Computed values

r2SCAN+U fit to orders gives F₆MoW (P4/mmm) (transition: Néel) a Curie-Weiss temperature by the fit to orders of -397 K, a magnon bandwidth by the fit to orders of 82 meV and a magnon speed by the fit to orders of 25.0 km/s.